At the HSE06 (relaxed in HSE06) level, N on O's site in amorphous InGaZnO4 (cooled at 270 K/ps) (at an O site originally bonded to Zn at 2.00 Å, Zn at 2.00 Å, In at 2.09 Å, Ga at 2.26 Å, Fermi level at the conduction band minimum, against ½N2 and ½O2) (remark: a learned potential made the glass; not checked against measurements, and a related check on crystals missed; one site in one model; includes a lasting rearrangement of the glass) shows a formation energy in charge state +1 of 4.75 eV.

According to optB88-vdW//rev-vdW-DF2, incoming O atom adsorbed on Ir(111) with 1.9 CH₂CHCH₂ per nm² already on the surface (1.03 nm² cell) (remark: the same calculation in rev-vdW-DF2 missed its lab check on clean surfaces) has an energy of formation from H₂O(g) and H₂(g) of 0.39 eV and a ΔΔE_ads vs. clean surface (positive = weaker binding) of 0.00 eV.

According to RPBE//rev-vdW-DF2, the SiBr₃ adsorbate on W(110) (remark: the same calculation in rev-vdW-DF2 missed its lab check; some starts fell apart, so it may be short-lived) has a formation energy relative to HBr(g), SiH₄(g) and H₂(g) of -3.31 eV.

At the rev-vdW-DF2 level, the CCH₂CH₂CCCHCHC adsorbate on Ru(0001) (remark: this method missed its lab check) shows an energy of formation from CH₄(g) and H₂(g) of 6.57 eV.

According to RPBE//rev-vdW-DF2, CH3C(CH)NCHC adsorbed on Si-terminated CoSi2(111) (remark: the same calculation in rev-vdW-DF2 missed its lab check) has a formation energy relative to CH₄(g), NH₃(g) and H₂(g) of 7.58 eV.

At the RPBE//rev-vdW-DF2 level, the CHCCCHO adsorbate on Mo(110) (remark: the same calculation in rev-vdW-DF2 missed its lab check) shows a formation energy relative to CH₄(g), H₂O(g) and H₂(g) of 4.62 eV.

At the rev-vdW-DF2 level, cyclo-CCCH₂CH₂CHCHCHCH₂ adsorbed on the Al/Ir-terminated IrAl(110) surface (remark: this method missed its lab check) shows an energy of formation from CH₄(g) and H₂(g) of 7.28 eV.

According to HISS, interstitial molecular O₂ in amorphous In-Ga-Zn-O with In:Ga:Zn of 4:1:1 (at a site beside a void where it rests at charge 0 as a triplet O2 molecule, with O bonded to Zn at 2.33 Å, and O bonded to no metal, Fermi level at the conduction band minimum, against O2 gas) (remark: a learned potential made the glass; not checked against measurements, and a related check on crystals missed; without dispersion; one site in one model) has a formation energy in charge state 0 of 0.92 eV, a formation energy in charge state -1 of 0.14 eV and a formation energy in charge state -2 of -0.68 eV.